Computed values

[SOGGA11] KBiHf2O6 (space group P4mm): lowest optical phonon at the zone centre (negative if imaginary) = 19.63 cm⁻¹, mean electronic relative permittivity = 4.516, long-wavelength refractive index (mean over directions) = 2.125, birefringence (extraordinary less ordinary index) = 0.007